{"formula": "GaAlSb2", "sg": "F-43m", "xc": "DFT-PBEsol", "formation energy [eV/atom]": -0.11}
{"formula": "GeSi4", "sg": "#12", "xc": "GFN1-xTB (tight binding)", "volume [Å³/atom]": 22.4}